{"compound": "LaCu2GaP", "space_group": "I4mm", "method": "r2SCAN meta-GGA", "formation enthalpy [eV/atom]": -0.70}
{"compound": "Y2Sc3", "space_group": "I4/mmm", "method": "r2SCAN meta-GGA", "formation enthalpy [eV/atom]": 0.08}
{"compound": "HfCuZn2", "space_group": "F-43m", "method": "r2SCAN meta-GGA", "formation enthalpy [eV/atom]": -0.18}
{"compound": "CaSc2Cu4Si4", "space_group": "Immm", "method": "r2SCAN meta-GGA", "formation enthalpy [eV/atom]": -0.57}
{"compound": "C14H18Ag2I4N2", "space_group": "P-1", "method": "r2SCAN+rVV10", "formation enthalpy [eV/atom]": -0.11}
{"compound": "Hf2SnB", "space_group": "R-3m", "method": "r2SCAN meta-GGA", "formation enthalpy [eV/atom]": -0.60}
{"compound": "CsZn2InCl8", "space_group": "R-3", "method": "r2SCAN+rVV10", "formation enthalpy [eV/atom]": -1.60}
{"compound": "C14H12ClN5", "space_group": "P-1", "method": "r2SCAN+rVV10", "formation enthalpy [eV/atom]": 0.01}
{"compound": "SrIr2Zn9", "space_group": "I41/amd", "method": "r2SCAN meta-GGA", "formation enthalpy [eV/atom]": -0.30}
{"compound": "PbEu2I6", "space_group": "R-3m", "method": "r2SCAN+rVV10", "formation enthalpy [eV/atom]": -1.47}
{"compound": "Zr2TiNi3PdAs4", "space_group": "Pm", "method": "r2SCAN meta-GGA", "formation enthalpy [eV/atom]": -0.81}
{"compound": "La2GaTe", "space_group": "Cmcm", "method": "r2SCAN+rVV10", "formation enthalpy [eV/atom]": -1.25}
{"compound": "BaCuScTeSe2", "space_group": "Cmcm", "method": "r2SCAN+rVV10", "formation enthalpy [eV/atom]": -1.58}
{"compound": "BaSn2F11", "space_group": "Cmmm", "method": "r2SCAN meta-GGA", "formation enthalpy [eV/atom]": -2.81}
{"compound": "Pd3Ag2Al", "space_group": "Cmmm", "method": "r2SCAN meta-GGA", "formation enthalpy [eV/atom]": -0.43}
{"compound": "ZrZnGa", "space_group": "Pnma", "method": "r2SCAN meta-GGA", "formation enthalpy [eV/atom]": -0.56}